a shorted capacitor of wurtzite Al0.67Sc0.33N (0001) between Al(111) electrodes, 8 cation planes thick, ordered alloy with zigzag chains of the rarer cation, fcc Al strained to fit the film, abrupt single-domain model, with 1/3 H added for each outermost cation at its top interface, polarized toward the top interface, planes counted from the interface that the polarization points away from by r2SCAN+rVV10 (remark: not checked against measurements; an electrode reconstructed) → average Bader charge of the cations in cation plane 7 2.23 e, average Bader charge of the cations in cation plane 8 2.10 e
IrAl/HfO2/IrAl capacitor (polar Pca2_1 (001) film, (110) electrodes, short-circuited), 8 cation monolayers, CsCl-structured IrAl epitaxially strained to the film, atomically sharp interfaces, single domain, P measured from cubic fluorite, layers counted from the interface P points away from by r2SCAN+rVV10 (remark: not checked against measurements) → average Bader charge of the cations in cation plane 7 2.65 e, average Bader charge of the cations in cation plane 8 2.43 e
short-circuited capacitor of tetragonal P4mm BaTiO3(001) with TiN(001) electrodes, 16 cation planes thick, ending in TiO2 below and BaO above, rock-salt TiN strained to fit the film, abrupt single-domain model, polarized toward the top interface, planes counted from the interface that the polarization points away from by r2SCAN+rVV10 (remark: not checked against measurements; the electrode is strained by up to 6.1%) → average Bader charge of the cations in cation plane 7 2.29 e, average Bader charge of the cations in cation plane 8 1.56 e, average Bader charge of the cations in cation plane 9 2.29 e, average Bader charge of the cations in cation plane 10 1.56 e, average Bader charge of the cations in cation plane 11 2.29 e, average Bader charge of the cations in cation plane 12 1.56 e
a shorted capacitor of wurtzite Zn0.67Mg0.33O (0001) between Ir(111) electrodes, 8 cation planes thick, ordered alloy with zigzag chains of the rarer cation, fcc Ir strained to fit the film, abrupt single-domain model, planes counted from the interface that the polarization points away from by r2SCAN+rVV10 (remark: not checked against measurements) → average Bader charge of the cations in cation plane 7 1.40 e, average Bader charge of the cations in cation plane 8 1.28 e
a shorted capacitor of tetragonal (P4mm) PbZr0.5Ti0.5O3 (001) between NbO2-ended SrNbO3(001) electrodes, 17 cation planes thick, ending in PbO, ordered alloy, cubic perovskite SrNbO3 strained to fit the film, abrupt single-domain model, planes counted from the interface that the polarization points away from by r2SCAN+rVV10 (remark: not checked against measurements) → average Bader charge of the cations in cation plane 7 1.40 e, average Bader charge of the cations in cation plane 8 2.45 e, average Bader charge of the cations in cation plane 9 1.40 e, average Bader charge of the cations in cation plane 10 2.45 e, average Bader charge of the cations in cation plane 11 1.40 e, average Bader charge of the cations in cation plane 12 2.45 e
short-circuited Zr(0001)/wurtzite AlN(0001)/Zr(0001) capacitor, 8 cation planes thick, hcp Zr strained to fit the film, single domain, planes counted from the interface that the polarization points away from by r2SCAN+rVV10 (remark: not checked against measurements; an electrode reconstructed; an interface reacted) → average Bader charge of the cations in cation plane 7 2.40 e, average Bader charge of the cations in cation plane 8 1.55 e
ferroelectric Pca2_1 ZrO2(001) film sandwiched between Mo-terminated MoN(0001) electrodes under short-circuit conditions, 8 cation monolayers, NiAs-structured MoN epitaxially strained to the film, atomically sharp interfaces, single domain, P measured from cubic fluorite, layers counted from the interface P points away from by r2SCAN+rVV10 (remark: not checked against measurements; the electrode is strained by up to 7.6%) → average Bader charge of the cations in cation plane 7 2.67 e, average Bader charge of the cations in cation plane 8 2.30 e
a shorted capacitor of polar (Pca21) Hf0.5Zr0.5O2 (001) between Ti-ended TiN(111) electrodes, 8 cation planes thick, ordered alloy, rock-salt TiN strained to fit the film, abrupt single-domain model, polarization counted from cubic fluorite, with 1/2 O removed for each outermost cation at its top interface, polarized away from the top interface, planes counted from the interface that the polarization points away from by r2SCAN+rVV10 (remark: not checked against measurements; the film became distorted at an interface) → average Bader charge of the cations in cation plane 7 2.54 e, average Bader charge of the cations in cation plane 8 1.97 e
shorted parallel-plate capacitor made of (0001)-oriented WZ GaN and (111)-oriented, nitrogen-terminated ZrN electrodes, 8 cation layers, rock-salt ZrN strained to match the film, abrupt interfaces, single domain, layers numbered along the polarization direction by r2SCAN+rVV10 (remark: not checked against measurements) → average Bader charge of the cations in cation plane 7 1.62 e, average Bader charge of the cations in cation plane 8 1.63 e
W(110)/wz-AlN(0001)/W(110) heterostructure under short-circuit conditions, 8 cation planes thick, bcc W strained to fit the film, abrupt single-domain model, polarized from bottom to top, with one N moved from the film's outermost layer into the electrode at the bottom interface, one per 42 Å², neutral cell, planes counted from the interface that the polarization points away from by r2SCAN+rVV10 (remark: not checked against measurements) → average Bader charge of the cations in cation plane 7 2.39 e, average Bader charge of the cations in cation plane 8 2.20 e
shorted SrVO3(001)/PbZr0.5Ti0.5O3(001)/SrVO3(001) MFM stack (tetragonal P4mm ferroelectric, VO2 electrode termination), 17 cation planes thick, ending in PbO, ordered alloy, cubic perovskite SrVO3 strained to fit the film, abrupt single-domain model, planes counted from the interface that the polarization points away from by r2SCAN+rVV10 (remark: not checked against measurements) → average Bader charge of the cations in cation plane 7 1.40 e, average Bader charge of the cations in cation plane 8 2.46 e, average Bader charge of the cations in cation plane 9 1.40 e, average Bader charge of the cations in cation plane 10 2.46 e, average Bader charge of the cations in cation plane 11 1.40 e, average Bader charge of the cations in cation plane 12 2.46 e
a shorted capacitor of tetragonal (P4mm) BaTiO3 (001) between Co-ended CoAl(001) electrodes, 16 cation planes thick, ending in TiO2 below and BaO above, CsCl-type CoAl strained to fit the film, abrupt single-domain model, polarized toward the top interface, planes counted from the interface that the polarization points away from by r2SCAN+rVV10 (remark: not checked against measurements) → average Bader charge of the cations in cation plane 7 2.30 e, average Bader charge of the cations in cation plane 8 1.56 e, average Bader charge of the cations in cation plane 9 2.30 e, average Bader charge of the cations in cation plane 10 1.56 e, average Bader charge of the cations in cation plane 11 2.30 e, average Bader charge of the cations in cation plane 12 1.56 e
Mo/o-Hf0.5Zr0.5O2/Mo stack in short circuit ((001)-oriented Pca2_1 film, (110)-oriented metal), 8 cation planes thick, ordered alloy, bcc Mo strained to fit the film, abrupt single-domain model, polarization counted from cubic fluorite, polarized from bottom to top, with one O vacancy in the outermost layer at the top interface, one per 79 Å², neutral cell, planes counted from the interface that the polarization points away from by r2SCAN+rVV10 (remark: not checked against measurements) → average Bader charge of the cations in cation plane 7 2.66 e, average Bader charge of the cations in cation plane 8 2.21 e
W/o-Hf0.5Zr0.5O2/W stack in short circuit ((001)-oriented Pca2_1 film, (110)-oriented metal), 8 cation planes thick, ordered alloy, bcc W strained to fit the film, abrupt single-domain model, polarization counted from cubic fluorite, with 1/6 O added for each outermost cation at its top interface, polarized toward the top interface, planes counted from the interface that the polarization points away from by r2SCAN+rVV10 (remark: not checked against measurements) → average Bader charge of the cations in cation plane 7 2.66 e, average Bader charge of the cations in cation plane 8 2.34 e
a shorted capacitor of polar (Pca21) Hf0.5Zr0.5O2 (001) between Si-ended CoSi2(001) electrodes, 8 cation planes thick, ordered alloy, fluorite-type CoSi2 strained to fit the film, abrupt single-domain model, polarization counted from cubic fluorite, planes counted from the interface that the polarization points away from by r2SCAN+rVV10 (remark: not checked against measurements; the electrode is strained by up to 5.1%) → average Bader charge of the cations in cation plane 7 2.66 e, average Bader charge of the cations in cation plane 8 2.30 e
tetragonal BaTiO3(001) thin film (space group P4mm) with silver (001) top and bottom electrodes shorted together, 17 cation planes thick, ending in TiO2, fcc Ag strained to fit the film, abrupt single-domain model, planes counted from the interface that the polarization points away from by r2SCAN+rVV10 (remark: not checked against measurements) → average Bader charge of the cations in cation plane 7 2.29 e, average Bader charge of the cations in cation plane 8 1.56 e, average Bader charge of the cations in cation plane 9 2.28 e, average Bader charge of the cations in cation plane 10 1.56 e, average Bader charge of the cations in cation plane 11 2.27 e, average Bader charge of the cations in cation plane 12 1.56 e
short-circuited MoSi2(001)/HfO2(001)/MoSi2(001) capacitor with a ferroelectric Pca2_1 film and Si-terminated electrodes, 8 cation planes thick, tetragonal MoSi2 strained to fit the film, abrupt single-domain model, polarization counted from cubic fluorite, planes counted from the interface that the polarization points away from by r2SCAN+rVV10 (remark: not checked against measurements) → average Bader charge of the cations in cation plane 7 2.65 e, average Bader charge of the cations in cation plane 8 2.40 e
short-circuited Ru(0001)/wurtzite GaN(0001)/Ru(0001) capacitor, 8 cation planes thick, hcp Ru strained to fit the film, abrupt single-domain model, planes counted from the interface that the polarization points away from by r2SCAN+rVV10 (remark: not checked against measurements) → average Bader charge of the cations in cation plane 7 1.61 e, average Bader charge of the cations in cation plane 8 1.28 e
ferroelectric Pca2_1 Hf0.5Zr0.5O2(001) film sandwiched between Nb-terminated NbN(111) electrodes under short-circuit conditions, 8 cation planes thick, ordered alloy, rock-salt NbN strained to fit the film, abrupt single-domain model, polarization counted from cubic fluorite, planes counted from the interface that the polarization points away from by r2SCAN+rVV10 (remark: not checked against measurements; an electrode reconstructed) → average Bader charge of the cations in cation plane 7 2.64 e, average Bader charge of the cations in cation plane 8 2.13 e
tetragonal KNbO3(001) thin film (space group P4mm) with gold (001) top and bottom electrodes shorted together, 17 cation planes thick, ending in NbO2, fcc Au strained to fit the film, abrupt single-domain model, planes counted from the interface that the polarization points away from by r2SCAN+rVV10 (remark: not checked against measurements) → average Bader charge of the cations in cation plane 7 2.86 e, average Bader charge of the cations in cation plane 8 0.83 e, average Bader charge of the cations in cation plane 9 2.85 e, average Bader charge of the cations in cation plane 10 0.83 e, average Bader charge of the cations in cation plane 11 2.84 e, average Bader charge of the cations in cation plane 12 0.83 e
shorted parallel-plate capacitor made of (0001)-oriented WZ Al0.67Sc0.33N and (111)-oriented, nitrogen-terminated NbN electrodes, 8 cation layers, cation-ordered alloy with the minority species in zigzag chains, rocksalt-structured NbN strained into lattice match with the film, sharp-interface monodomain model, layers indexed from the interface at the tail of P by r2SCAN+rVV10 (remark: not checked against measurements; the electrode is strained by up to 5.0%; an electrode reconstructed) → average Bader charge of the cations in cation plane 7 2.23 e, average Bader charge of the cations in cation plane 8 2.24 e
a shorted capacitor of tetragonal (P4mm) PbTiO3 (001) between Pt(001) electrodes, 25 cation planes thick, ending in TiO2, fcc Pt strained to fit the film, abrupt single-domain model, planes counted from the interface that the polarization points away from by r2SCAN+rVV10 (remark: not checked against measurements) → average Bader charge of the cations in cation plane 7 2.29 e, average Bader charge of the cations in cation plane 8 1.43 e, average Bader charge of the cations in cation plane 9 2.29 e, average Bader charge of the cations in cation plane 10 1.43 e, average Bader charge of the cations in cation plane 11 2.29 e, average Bader charge of the cations in cation plane 12 1.43 e
wurtzite-phase Al0.67Sc0.33N(0001) capacitor with MoO2-terminated SrMoO3(001) top and bottom electrodes shorted together, 8 cation planes thick, ordered alloy with zigzag chains of the rarer cation, cubic perovskite SrMoO3 strained to fit the film, single domain, polarity named as it started, planes counted from the interface that the polarization points away from by r2SCAN+rVV10 (remark: not checked against measurements; the film didn't stay uniform, so its phase and any polarization are only the starting ones; an electrode reconstructed; an interface reacted) → average Bader charge of the cations in cation plane 7 2.22 e, average Bader charge of the cations in cation plane 8 2.20 e
short-circuited Hf(0001)/wurtzite AlN(0001)/Hf(0001) capacitor, 8 cation planes thick, hcp Hf strained to fit the film, single domain, planes counted from the interface that the polarization points away from by r2SCAN+rVV10 (remark: not checked against measurements; an interface reacted) → average Bader charge of the cations in cation plane 7 2.40 e, average Bader charge of the cations in cation plane 8 1.59 e
zero-bias (short-circuit) FE-Hf0.5Zr0.5O2(001) (Pca2_1) capacitor with two LaO-terminated LaNiO3(001) contacts, 8 cation planes thick, ordered alloy, cubic perovskite LaNiO3 strained to fit the film, abrupt single-domain model, polarization counted from cubic fluorite, planes counted from the interface that the polarization points away from by r2SCAN+rVV10 (remark: not checked against measurements; the electrode is strained by up to 6.2%; an electrode reconstructed) → average Bader charge of the cations in cation plane 7 2.67 e, average Bader charge of the cations in cation plane 8 2.65 e
shorted parallel-plate capacitor made of (0001)-oriented WZ Zn0.67Mg0.33O and (111)-oriented, nitrogen-terminated TiN electrodes, 8 cation layers, cation-ordered alloy with the minority species in zigzag chains, rocksalt-structured TiN strained into lattice match with the film, sharp-interface monodomain model, layers indexed from the interface at the tail of P by r2SCAN+rVV10 (remark: not checked against measurements; the electrode is strained by up to 6.1%; an electrode reconstructed) → average Bader charge of the cations in cation plane 7 1.41 e, average Bader charge of the cations in cation plane 8 1.42 e
short-circuited CoSi2(001)/ZrO2(001)/CoSi2(001) capacitor with a ferroelectric Pca2_1 film and Co-terminated electrodes, 8 cation planes thick, fluorite-type CoSi2 strained to fit the film, abrupt single-domain model, polarization counted from cubic fluorite, planes counted from the interface that the polarization points away from by r2SCAN+rVV10 (remark: not checked against measurements) → average Bader charge of the cations in cation plane 7 2.68 e, average Bader charge of the cations in cation plane 8 2.41 e
wurtzite-phase AlN(0001) capacitor with SrO-terminated SrRuO3(001) top and bottom electrodes shorted together, 8 cation planes thick, cubic perovskite SrRuO3 strained to fit the film, abrupt single-domain model, planes counted from the interface that the polarization points away from by r2SCAN+rVV10 (remark: not checked against measurements; an electrode reconstructed) → average Bader charge of the cations in cation plane 7 2.40 e, average Bader charge of the cations in cation plane 8 2.39 e
Mo(110)/wz-AlN(0001)/Mo(110) heterostructure under short-circuit conditions, 8 cation planes thick, bcc Mo strained to fit the film, abrupt single-domain model, planes counted from the interface that the polarization points away from by r2SCAN+rVV10 (remark: not checked against measurements) → average Bader charge of the cations in cation plane 7 2.39 e, average Bader charge of the cations in cation plane 8 2.15 e
shorted SrMoO3(001)/PbTiO3(001)/SrMoO3(001) MFM stack (tetragonal P4mm ferroelectric, SrO electrode termination), 17 cation planes thick, ending in TiO2, cubic perovskite SrMoO3 strained to fit the film, abrupt single-domain model, planes counted from the interface that the polarization points away from by r2SCAN+rVV10 (remark: not checked against measurements) → average Bader charge of the cations in cation plane 7 2.31 e, average Bader charge of the cations in cation plane 8 1.43 e, average Bader charge of the cations in cation plane 9 2.31 e, average Bader charge of the cations in cation plane 10 1.43 e, average Bader charge of the cations in cation plane 11 2.30 e, average Bader charge of the cations in cation plane 12 1.43 e
a shorted capacitor of tetragonal (P4mm) KNbO3 (001) between Rh(001) electrodes, 17 cation planes thick, ending in KO, fcc Rh strained to fit the film, abrupt single-domain model, planes counted from the interface that the polarization points away from by r2SCAN+rVV10 (remark: not checked against measurements) → average Bader charge of the cations in cation plane 7 0.83 e, average Bader charge of the cations in cation plane 8 2.86 e, average Bader charge of the cations in cation plane 9 0.83 e, average Bader charge of the cations in cation plane 10 2.86 e, average Bader charge of the cations in cation plane 11 0.83 e, average Bader charge of the cations in cation plane 12 2.86 e
IrAl/ZrO2/IrAl capacitor (polar Pca2_1 (001) film, (110) electrodes, short-circuited), 8 cation monolayers, CsCl-structured IrAl epitaxially strained to the film, atomically sharp interfaces, single domain, P measured from cubic fluorite, layers counted from the interface P points away from by r2SCAN+rVV10 (remark: not checked against measurements) → average Bader charge of the cations in cation plane 7 2.68 e, average Bader charge of the cations in cation plane 8 2.45 e